First-principles data

- ordered InP0.5As0.5 (P3m1): PBEsol formation enthalpy -0.20 eV/atom
- beta-Si3N4, carbon dopant on a nitrogen site (site 1 of 2), 6.25% C: PBE total magnetic moment per cell 1 μB, highest spin moment of any atom 0.230 μB
- (100)-oriented Ir1 Si2 Ti1 surface (Pmn21), 3.9 Å film: PET-OMat-S (machine-learned potential) surface energy γ 1.43 J m-2
- (11-20)-oriented Co1 Cu1 surface (P-6m2), 4.9 Å film: PBEsol surface energy γ 2.31 J m-2
- (010)-oriented Cd1 Mg1 O4 Zn2 surface (Amm2), 4.0 Å film: LDA workfunction 5.96 eV
- RhCo (R-3m), (10-10) surface, 3.8 Å film: PBEsol density of states within about 0.2 eV of the Fermi energy 1.638 states/eV per atom, spin polarization near the Fermi level -41.26 %, highest spin moment of any atom 2.078 μB
- Ge1 O4 Ti1 (Cmmm), vanadium dopant on a titanium site, 1 in 4: PBE energy of substitution 2.18 eV
- (111)-oriented L12 Pt3Cd surface, 11.5 Å film: r²SCAN average nearest-neighbour interatomic distance 2.799 Å, height difference between the highest and lowest nuclei in the film 9.706 Å, smallest interatomic separation 2.785 Å
- (100)-oriented Ag1 Cu1 S1 surface (Cmcm), 7.8 Å film: LDA ionization potential 5.79 eV
- ordered AlSb0.75As0.25 (P-43m): PBEsol density 4.117 g/cm3, average nearest-neighbour interatomic distance 2.567 Å, lattice parameter along the a axis 6.047 Å, average distance from Al to its 4 nearest neighbors 2.620 Å
- rhombohedral LaOF (R-3m), (0001) surface, 13.4 Å film: r2SCAN+rVV10 ionization potential 5.83 eV
- Cu2InGaTe4 (I-4): LDA calculated occupied-unoccupied gap 0.153 eV
- (11-20)-oriented ordered ZnS0.6Se0.4 surface (R3m), 5.8 Å film: PET-OMat-S (machine-learned potential) surface energy γ 0.36 J m-2
- Al2 N1 P1 (P3m1): PET-OMAD-S (machine-learned potential) cell volume per atom 15.0 Å³ per atom
- YTi3O6 (R3): SevenNet-l3i5 (machine-learned potential) Voigt–Reuss–Hill shear modulus 45.42 GPa, E_Hill 125.1 GPa, maximum zone-centre phonon frequency ω_max of the modelled cell 484.2 cm-1, E_mix (ref. Y2O3 and Ti2O3, both R-3c) 62.02 meV/atom, ν (Hill average) 0.377, polycrystalline longitudinal sound velocity 6.970 km s⁻¹
- Ge2SeS3 (C2): PW91 (remark: doubtful) harmonic average of the effective mass of holes over crystal directions 1.315 m_e
- ordered InTe0.5Se0.5 (R3m), zinc dopant on an indium site (next to 1 In and 3 Te), under -4.5% of biaxial strain in the (0001) plane (on the ordered crystal's own axes), 7.14% Zn: PBE+D3(BJ) lattice parameter along the a axis 3.995 Å, c lattice constant 25.85 Å, mean distance between the dopant and its 4 nearest neighbours 2.628 Å, change in average atomic volume -1.432 %
- Be2Mg3O5 (Imm2): MACE-MPA-0+D3(BJ) (machine-learned potential) B0 122 GPa
- Janus SnSSe (P3m1), sheet, 1 layer: LDA (remark: doubtful) ionization potential 6.75 eV
- O6 Rb1 W2 (Fm-3m), neutral tungsten vacancy, 36-atom cell: PBEsol mean radial displacement of the defect's first coordination shell (positive outward) 0.140 Å, maximum host-atom displacement Δr_max 0.168 Å
- (010)-oriented ordered Ta0.5Nb0.5 surface (Cmmm), 9.3 Å film: r²SCAN workfunction 4.79 eV
- rock-salt VO (Fm-3m): PBEsol lattice parameter along the a axis 4.130 Å; vs lab value: a = 4.08 Å (NaCl type, 298 K)
- S1 Si1 Zr1 (P4/nmm), neutral sulfur vacancy, 24-atom cell, from the pure elements: PET-OMat-S (machine-learned potential) E_f 3.41 eV
- Ge1 O7 Si1 Y2 (Cm): WC (remark: doubtful: it includes the strain energy of another functional's geometry) formation enthalpy -2.95 eV/atom